SrBi3 (Pm-3m), r2SCAN lattice parameters and atomic positions
functional: r2SCAN+SOC + Boltzmann transport with a constant mean free path
remark: the same calculation in r2SCAN missed its lab check; without dispersion, so weakly bound layers or chains may lie too far apart
initial slope dρ_H/dB of the ordinary Hall resistivity at 295 K (negative if electron-like): 2.97 ×10⁻¹⁰ m³/C

YMgPd (P-62m), r2SCAN lattice parameters and atomic positions
functional: r2SCAN+SOC + Boltzmann transport with a constant relaxation time
remark: the same calculation in r2SCAN missed its lab check on Hall coefficients for a constant mean free path; the mean Hall coefficient's sign depends on the scattering that is assumed; so anisotropic that a polycrystal's value can lie far from the mean
ordinary R_H at 295 K (H ∥ a, low-field limit, negative if electron-like): -1.02 ×10⁻¹⁰ m³/C
low-field ordinary R_H (295 K, H ∥ c): -9.53 ×10⁻¹⁰ m³/C
direction-averaged ordinary low-field Hall coefficient R_H at 295 K (negative for electrons): -3.86 ×10⁻¹⁰ m³/C

NbNiAs (Pnma), structure optimized with r2SCAN, axes chosen so that c > a > b
functional: LAK + Boltzmann transport with a constant relaxation time
remark: the same calculation in r2SCAN missed its lab check on Hall coefficients for a constant mean free path
ordinary R_H at 295 K (H ∥ a, low-field limit, negative if electron-like): 13.1 ×10⁻¹⁰ m³/C
low-field ordinary Hall constant at 295 K for a field applied along the b direction (positive if hole-like): 31.3 ×10⁻¹⁰ m³/C
low-field ordinary R_H (295 K, H ∥ c): -22.3 ×10⁻¹⁰ m³/C
direction-averaged ordinary low-field Hall coefficient R_H at 295 K (negative for electrons): 7.39 ×10⁻¹⁰ m³/C

Sc4Ir7Si6 (Im-3m), r2SCAN lattice parameters and atomic positions
functional: HSE06 + Boltzmann transport with a constant relaxation time
remark: the same calculation in r2SCAN missed its lab check on Hall coefficients for a constant mean free path; the mean Hall coefficient's sign depends on the scattering that is assumed
initial slope dρ_H/dB of the ordinary Hall resistivity at 295 K (negative if electron-like): -2.14 ×10⁻¹⁰ m³/C

Mo3Se4 (R-3), r2SCAN lattice parameters and atomic positions
functional: r2SCAN+SOC + Boltzmann transport with a constant mean free path
remark: the same calculation in r2SCAN missed its lab check
ordinary R_H at 295 K (H ∥ a, low-field limit, negative if electron-like): 15.6 ×10⁻¹⁰ m³/C
low-field ordinary R_H (295 K, H ∥ c): 32.6 ×10⁻¹⁰ m³/C
direction-averaged ordinary low-field Hall coefficient R_H at 295 K (negative for electrons): 21.2 ×10⁻¹⁰ m³/C

NiAs-type NiBi (P63/mmc), r2SCAN lattice parameters and atomic positions
functional: r2SCAN+SOC + Boltzmann transport with a constant relaxation time
remark: the same calculation in r2SCAN missed its lab check on Hall coefficients for a constant mean free path
ordinary R_H at 295 K (H ∥ a, low-field limit, negative if electron-like): -0.595 ×10⁻¹⁰ m³/C
low-field ordinary R_H (295 K, H ∥ c): -2.30 ×10⁻¹⁰ m³/C
direction-averaged ordinary low-field Hall coefficient R_H at 295 K (negative for electrons): -1.16 ×10⁻¹⁰ m³/C

Ca2N (R-3m), r2SCAN lattice parameters and atomic positions
functional: HSE06 + Boltzmann transport with a constant mean free path
remark: the same calculation in r2SCAN missed its lab check; without dispersion, so weakly bound layers or chains may lie too far apart; so anisotropic that a polycrystal's value can lie far from the mean
ordinary R_H at 295 K (H ∥ a, low-field limit, negative if electron-like): -2.34 ×10⁻¹⁰ m³/C
low-field ordinary R_H (295 K, H ∥ c): -4.46 ×10⁻¹⁰ m³/C
direction-averaged ordinary low-field Hall coefficient R_H at 295 K (negative for electrons): -3.05 ×10⁻¹⁰ m³/C

Al6Re (Cmcm), structure optimized with r2SCAN, axes chosen so that c > a > b
functional: PBEsol + Boltzmann transport with a constant mean free path
remark: the same calculation in r2SCAN missed its lab check; the mean Hall coefficient's sign depends on the scattering that is assumed; so anisotropic that a polycrystal's value can lie far from the mean
ordinary R_H at 295 K (H ∥ a, low-field limit, negative if electron-like): -0.629 ×10⁻¹⁰ m³/C
low-field ordinary Hall constant at 295 K for a field applied along the b direction (positive if hole-like): -2.60 ×10⁻¹⁰ m³/C
low-field ordinary R_H (295 K, H ∥ c): 1.02 ×10⁻¹⁰ m³/C
direction-averaged ordinary low-field Hall coefficient R_H at 295 K (negative for electrons): -0.735 ×10⁻¹⁰ m³/C

Pt3In7 (Im-3m), r2SCAN lattice parameters and atomic positions
functional: LAK + Boltzmann transport with a constant mean free path
remark: the same calculation in r2SCAN missed its lab check; the mean Hall coefficient's sign depends on the scattering that is assumed
initial slope dρ_H/dB of the ordinary Hall resistivity at 295 K (negative if electron-like): 2.47 ×10⁻¹⁰ m³/C

RbCu4Se3 (P4/mmm), r2SCAN lattice parameters and atomic positions
functional: HSE06 + Boltzmann transport with a constant relaxation time
remark: the same calculation in r2SCAN missed its lab check on Hall coefficients for a constant mean free path; so anisotropic that a polycrystal's value can lie far from the mean
ordinary R_H at 295 K (H ∥ a, low-field limit, negative if electron-like): 11.3 ×10⁻¹⁰ m³/C
low-field ordinary R_H (295 K, H ∥ c): 4.66 ×10⁻¹⁰ m³/C
direction-averaged ordinary low-field Hall coefficient R_H at 295 K (negative for electrons): 9.08 ×10⁻¹⁰ m³/C

Ag5Pb2O6 (P-31m), r2SCAN lattice parameters and atomic positions
functional: LAK + Boltzmann transport with a constant relaxation time
remark: the same calculation in r2SCAN missed its lab check on Hall coefficients for a constant mean free path
ordinary R_H at 295 K (H ∥ a, low-field limit, negative if electron-like): -7.28 ×10⁻¹⁰ m³/C
low-field ordinary R_H (295 K, H ∥ c): -12.7 ×10⁻¹⁰ m³/C
direction-averaged ordinary low-field Hall coefficient R_H at 295 K (negative for electrons): -9.09 ×10⁻¹⁰ m³/C

B2 MgHg
functional: r2SCAN + Boltzmann transport with electron-phonon scattering
remark: this method missed its lab check on Hall coefficients for a constant mean free path; the functionals disagree on the Hall coefficient's sign; the phonons aren't converged
initial slope dρ_H/dB of the ordinary Hall resistivity at 295 K (negative if electron-like): 0.130 ×10⁻¹⁰ m³/C
Hall mobility limited by electron-phonon scattering at T = 295 K: 1.9 cm² V⁻¹ s⁻¹